rhombohedral Ta4C2N (R-3m, #166), Sb in dilute solid solution by r2SCAN → heat of solution of Sb 3.59 eV, heat of solution of Sb at saturation 3.59 eV, change of volume by one atom of Sb 3.8 Å³
monoclinic Nb2Mo2C3 (C2/m, #12), Sb in dilute solid solution by r2SCAN → heat of solution of Sb 4.33 eV, heat of solution of Sb at saturation 4.33 eV, change of volume by one atom of Sb 5.5 Å³